Calculated properties

HSE06 at r2SCAN's lattice run on wurtzite GaN (P63mc), interstitial H next to interstitial N, charge +1, C1 symmetry finished: H···N distance from the defect H atom to the nearest acceptor it points toward = 2.07 Å, N-H bond distance at the defect site = 1.029 Å
HSE06-D3(BJ)//r2SCAN+rVV10 run on OH-covered wurtzite CoO(0001) (5.7 bridging OH/nm²) as a model for the native oxide on Co, HfCl4 adsorbed on a full inhibitor layer of butanethiol (bound by BuSH + OH* → C4H9S* + H2O; 5.7 per nm²), less one molecule per cell,, 1.40 nm² cell (remark: not checked against measurements; includes a rearrangement of the surface) finished: molecular ΔE_ads (negative for binding) = -1.16 eV
PBEsol on r2SCAN+rVV10 geometries run on a free-standing (100) film of 8 cation layers cut from tetragonal (P42/nmc) ZrO2, indexed on a 3.6 × 3.6 × 5.2 Å cell, with 3 HF taken up on each face per 37 Å² cell (remark: not checked against measurements; it may have no barrier to the lower form; only metastable) finished: surface energy (mean of both faces, relative to the crystal and free HF at 0 K) = -0.8 J m⁻², E_rel w.r.t. monoclinic P21/c bulk and HF(g) at 0 K = -155.9 meV per cation
r2SCAN-D4//ωB97X-D3(BJ) run on the gas-phase dissociative electron attachment e⁻ + Ta(OMe) → Ta⁻ + OCH3 (remark: not checked against measurements; an atom's spin-orbit lowering may be too small) finished: thermochemical onset at 0 K = 4.07 eV
HSE06 on r2SCAN geometries run on amorphous mixed oxide of indium, gallium and zinc in the atomic proportions 2:1:2, Zn atom (bonded to 5 O at 1.97 to 2.20 Å), defect-free, quenched sample 1 (remark: such values missed their lab check; a learned potential made the glass; the sign means little, as η is near 1) finished: zinc-67 quadrupolar coupling C_Q = -23.3 MHz
r²SCAN run on wurtzite AlN doped with 50% Sc on the cation sites, (0001) film at -2% biaxial strain, one quasi-random Al24Sc24N48 cell, uniform polarization reversal through the layered hexagonal structure (remark: the same calculation in r2SCAN+rVV10 missed its lab check; real films switch at far lower fields) finished: intrinsic E_c from the steepest slope of the path (forward) = 20.1 MV/cm, ideal coercive field from the steepest point of the switching energy profile, backward = 19.6 MV/cm
r2SCAN+rVV10 run on short-circuited TiN(111)/Hf0.5Zr0.5O2(001)/TiN(111) capacitor with a polar Pca2_1 film and Ti-terminated electrodes, 8 cation planes thick, ordered alloy, rock-salt TiN strained to fit the film, abrupt single-domain model, polarization counted from cubic fluorite, polarized from bottom to top, with one O vacancy between cation planes 4 and 5 from the bottom, on a site that is fourfold in the bulk, one per 79 Å², neutral cell, planes counted from the interface that the polarization points away from (remark: not checked against measurements; the film became distorted at an interface) finished: out-of-plane component of the cation–anion relative polar displacement for cation layer 2 = 0.25 Å, out-of-plane component of the cation–anion relative polar displacement for cation layer 3 = 0.26 Å, out-of-plane component of the cation–anion relative polar displacement for cation layer 4 = 0.26 Å, out-of-plane component of the cation–anion relative polar displacement for cation layer 5 = 0.26 Å, out-of-plane component of the cation–anion relative polar displacement for cation layer 6 = 0.26 Å, out-of-plane component of the cation–anion relative polar displacement for cation layer 7 = 0.18 Å
r2SCAN+rVV10 run on clean Si0.25Ge0.75(001)-2×1, band of the symmetric Si-H stretch of SiH3 bonded to Si (one mode per cell) at the reacting site after the step SiH4(g) → SiH3* + H* (at the two atoms of one dimer (bare Si and bare Si)), 2.5 nm² cell (remark: the product may have lower forms) finished: band position (harmonic approximation) = 2187 cm^-1, anharmonic vibrational frequency in the Morse approximation = 2109 cm^-1, ν̃_harm with H replaced by ²H = 1557 cm^-1
r²SCAN run on interstitial H in amorphous In-Ga-Zn oxide (In:Ga:Zn = 3:1:2), charge +1, as a hydroxyl whose O is bonded to Zn at 1.94 Å, In at 2.13 Å, In at 2.31 Å, with the next O 1.45 Å from H (remark: a learned potential made the glass; this method's wavenumbers just missed their lab check) finished: harmonic vibrational frequency of the O-H stretch = 2186 cm^-1, interatomic distance of the O–H bond = 1.046 Å, Bader charge of the hydrogen atom = 0.62 e
r²SCAN run on amorphous InGaZnO4, O atom (bonded to 1 In and 2 Zn; 3.81 Å from the defect) at interstitial H (charge +1; as a hydroxyl; nearest metals Ga at 2.3 Å, In at 2.7 Å, In at 2.8 Å, Ga at 2.8 Å and In at 3.0 Å) (remark: not checked against measurements; a learned potential made the glass; without the cell's charged background, about 0.2 eV higher per unit of positive charge; with the core hole its sign may differ) finished: initial-state contribution to the O 1s binding energy shift from the average over O atoms in the defect-free film = -0.45 eV, change in the atom's initial-state O 1s binding energy on introducing the defect = 0.07 eV
scalar-relativistic CCSD(T) run on an isolated pair of neutral Ga and Cs atoms, lowest electronic state found, relative to the separate atoms (remark: not checked against measurements) finished: E_int at R = 1 Å = 193.1 eV, E_int at R = 1.1 Å = 127.2 eV, E_int at R = 1.2 Å = 86.37 eV, E_int at R = 1.3 Å = 59.77 eV, E_int at R = 1.4 Å = 41.81 eV, E_int at R = 1.5 Å = 29.43 eV
scalar-relativistic r2SCAN run on single gas-phase pair of neutral P and Mn atoms, lowest electronic state found, spin-unrestricted finished: ⟨S²⟩ value at R = 1.8 Å = 6.42, ⟨S²⟩ value at R = 2 Å = 6.74